Computed values

With DFT-PBE, we obtain for GeSi$_{3}$C$_{4}$ (P3m1, #156) ((0001) in-plane biaxial strain of +1.5%) a calculated energy band gap of 2.02 eV. Calculations on Zr$_{2}$LaKO$_{6}$ (P4/mmm, #123) with DFT-r2SCAN (remark: doubtful) yield an electron band mass of 0.61 m_e. With DFT-PBEsol, we obtain for Zn$_{4}$MgO$_{5}$ (Cm, #8) a mean atomic volume of 11.8 Å³ per atom. Calculations on InB3Al2N6 (P3m1) with DFT (LDA) yield a harmonic mean of the directional hole effective masses of 1.159 m_e. With PET-OMat-S (machine-learned potential), we obtain for Ru4PdNi3Si4 (Pm) (-1% uniaxial strain along [010]) an energy difference ΔE with respect to the unstrained lattice of 0.863 meV/atom and a uniaxial stress σ (positive in tension) of -2.158 GPa. Calculations on KRbH$_{2}$ (P4/mmm, #123) with DFT-r2SCAN yield a harmonic mean of the directional hole effective masses of 1.019 m_e. With DFT (LDA), we obtain for NbZrHf$_{2}$O$_{8}$ (Pmm2, #25) ((001) in-plane biaxial strain of +1.6%) (remark: doubtful) a D(E) averaged from about 0.4 eV below to about 0.4 eV above E$_{F}$ of 0.301 states/eV per atom. With DFT-PBEsol, we obtain for ZrHfN (Cmmm, #65) (same cell size and shape as HfTiN) a D(E) averaged from about 0.2 eV below to about 0.2 eV above E$_{F}$ of 0.480 states/eV per atom. With PW91, we obtain for LuGaO3 (I4/mcm) an electron band mass of 0.34 m_e. Calculations on Ni$_{3}$PtSiGe$_{3}$ (Pm, #6) ((001) in-plane biaxial strain of +0.8%) with DFT-PBE yield a calculated energy band gap of 0.00 eV. Calculations on GaInS$_{2}$ (P4/mmm, #123) with RPBE yield a formation energy from the elements of -0.39 eV per atom. With SevenNet-l3i5 (machine-learned potential), we obtain for ZrHfO$_{4}$ (P2$_{1}$/c, #14) a mean atomic volume of 13.0 Å³ per atom. With PBEsol+U, we obtain for Ti$_{2}$LaNaO$_{6}$ (P4/mmm, #123) (remark: doubtful) an electron band mass of 0.70 m_e. Calculations on Pb2ZrTiO6 (Pmm2) with DFT-PBE (remark: doubtful) yield an electron band mass of 1.00 m_e. Calculations on LiBiNF (R3m) with PBE+D3(BJ) yield a theoretical density of 7.164 g cm⁻³, an average nearest-neighbor distance of 2.149 Å, a unit-cell parameter a of 3.347 Å, a unit-cell parameter c of 17.85 Å and a Bi-site bond length averaged over the 3 nearest neighbours of 2.255 Å. Calculations on Al$_{2}$NP (P3m1, #156) (external pressure of 10 GPa) with DFT-r2SCAN (remark: doubtful: the gap is so narrow that the bands may be crossed or inverted) yield a calculated energy band gap of 0.12 eV. With DFT (LDA), we obtain for Na2TaNbO6 (P4/mmm) (+3.6% uniaxial strain along [110]) a mean atomic volume of 12.2 Å³ per atom. With DFT-PBEsol, we obtain for Cu$_{3}$Pt$_{2}$Co$_{3}$ (P4mm, #99) (shear strain of +3.6% between the [001] and [110] directions) an average nearest-neighbor distance of 2.495 Å, a minimum distance from Co to its nearest neighbors of 2.421 Å and a d$_{max}$ from Co to its first coordination shell of 2.719 Å. With DFT-PBEsol, we obtain for Ti3Mo3Si5 (Cm) (at 3 GPa) a mean atomic volume of 15.1 Å³ per atom. Calculations on AlScO$_{3}$ (C2/c, #15) with TPSS yield a harmonic mean of the directional hole effective masses of 0.914 m_e. Calculations on orthorhombic TiBaO$_{3}$ ((001) in-plane biaxial strain of +3%) with GW (G₀W₀@PBE) yield a calculated smallest direct gap of 3.834 eV. In experiments on unstrained TiBaO3 (P4mm), the smallest direct gap is 3.05 eV (298 K, optical absorption). With DFT-PBE, we obtain for AlMn$_{3}$ (Fm$\bar{3}$m, #225) (remark: not the ground state) a D(E) averaged from about 0.2 eV below to about 0.2 eV above E$_{F}$ of 1.392 states/eV per atom, a Fermi-surface average of v$_{F}$ of 1.571 10⁵ m/s, a spin polarization near the Fermi level of 25.16 % and a largest atomic spin magnetic moment of 0.878 Bohr magnetons. Calculations on trechmannite (AgAsS$_{2}$) ((0001) in-plane biaxial strain of +2%) with DFT-PBEsol yield a unit-cell parameter a of 14.02 Å, a unit-cell parameter c of 8.713 Å, a theoretical density of 4.978 g cm⁻³, an average nearest-neighbor distance of 2.340 Å, a minimum distance from Ag to its nearest neighbors of 2.538 Å and a d$_{max}$ from Ag to its first coordination shell of 2.740 Å. Experimentally, unstrained AgAsS2 (trechmannite, R-3) has a = 13.967, c = 9.135 Å (synthetic, hexagonal axes) and a density of 4.7 g/cm³. With PET-OMat-S (machine-learned potential), we obtain for Sr2MnCoO6 (P4/mmm) (remark: without LO-TO splitting) a top zone-centre optical mode of 484 1/cm.